DFT results

We ran GGA-PBEsol on Pt diffusion along the coincidence interface of Cu(111) with N-terminated TiN(111) (matched at 4:3 surface cells, rotated by 30°, TiN strained by -2.4% and -2.4%) (remark: the same calculation in r2SCAN missed its lab check; an idealized interface) and found that its energy penalty for substitutional occupancy by Pt relative to its most stable state there is 0.00 eV and its excess energy of the Pt_Cu–V_Cu defect complex over the most favorable Pt state there is 0.42 eV.